Calculated properties

one-shot HSE06 on r²SCAN+rVV10 orbitals and geometries gives a vacuum-separated HfO2 (110) slab containing 4 cation planes and constructed from the nonpolar orthorhombic structure (space group Pbcn) (3 adsorbed H2O per face per 39 Å² surface unit cell, indices based on a 4.9 × 5.7 × 5.2 Å unit cell) (remark: not checked against measurements; some molecules are loosely bound and turn easily; sensitive to the arrangement of H) an ionisation potential shift relative to the clean slab (measured from the bulk valence band maximum, averaged over the two faces) of 0.38 eV.
one-shot HSE06 on r²SCAN+rVV10 orbitals and geometries predicts that free-standing Al2O3(001) (θ parent phase, C2/m, thickness of 6 cation layers) (1 H2O adsorbed per side per 34 Å², (2×1) surface unit cell, indices of the 11.8 × 2.9 × 5.6 Å bulk cell) (remark: not checked against measurements; sensitive to the arrangement of H) has an ionisation potential shift relative to the clean slab (measured from the bulk valence band maximum, averaged over the two faces) of -1.16 eV.
one-shot HSE06 on r²SCAN+rVV10 orbitals and geometries gives an unsupported (110) slab of rutile TiO2 (space group P42/mnm) containing 4 cation layers (2×1 in-plane cell, NH takes the place of 2 of the oxygen atoms per 38 Å² of each surface) (remark: not checked against measurements; sensitive to the arrangement of H) an ionisation potential shift relative to the clean slab (measured from the bulk valence band maximum, averaged over the two faces) of -1.63 eV.
one-shot HSE06 on r²SCAN+rVV10 orbitals and geometries predicts that a vacuum-separated ZrO2 (111) slab containing 5 cation layers and constructed from the monoclinic structure (space group P21/c) (NH-for-O exchange at a coverage of 2 per 49 Å² on each surface) (remark: not checked against measurements; sensitive to the arrangement of H) has an ionisation potential shift relative to the clean slab (measured from the bulk valence band maximum, averaged over the two faces) of -0.91 eV.